PbSnS₂ (space group C2/m, No. 12), neutral vacancy on the S sublattice (site 3 of 4), 48-atom host supercell, chemical potentials taken from the elemental phases by DFT (r2SCAN) (remark: doubtful: the cells may differ in a second way, such as a distortion that only some of them made, so their differences needn't come from the stated change) => ΔEf 1.73 eV
NpAu₂Si₂ (space group I4/mmm, No. 139), neutral Au antisite on the Si site, 25-atom host supercell, chemical potentials taken from the elemental phases by DFT (PBEsol) => ΔEf 0.49 eV